{"formula": "tetragonal La₂Pd₄GeSi₃", "sg": "P-4m2, no. 115", "xc": "DFT-r2SCAN", "volume [Å³ per atom]": 18.7}